Computed values

## adsorbate-free Cu(111) surface, ordered monolayer of the phosphonic acid C12H27O3P (R-PO(OH)2 → RPO3* + H2, R = dodecyl), Γ = 3.64 molecules nm⁻², 1/cell
r2SCAN+rVV10 on rev-vdW-DF2 geometries results
remark: not checked against measurements
reaction energy per molecule (from the uncoated surface and the gas, negative if favourable): -1.53 eV
work function of the uncoated surface: 4.95 eV